Simulation summary

Crystal & Space group & Theory & Remark & Ta$_2$Mo$_2$O$_{11}$–Ta$_2$W$_2$O$_{11}$ mixing energy (R$\bar{3}$m endmembers as reference) [meV/atom] \\
\hline
MoO$_{11}$Ta$_2$W & R3m, no. 160 & LDA & doubtful: it includes the strain energy of another functional's geometry & 0.271 \\